| Crystal | System | Theory | Remark | Energy of the substitutional Mn above the most stable state of Mn there [eV] | Energy of the pair of substitutional Mn and a vacancy on Cu sites above the most stable state of Mn there [eV] |
|---|---|---|---|---|---|
| Mn transport along the coincidence interface of Cu(111) with TaN(0001) of WC type, N-terminated | matched at 4:3 surface cells, rotated by 30°, TaN strained by -0.6% and -0.6% | PBEsol | the same calculation in r2SCAN missed its lab check; an idealized interface | 0.00 | 0.45 |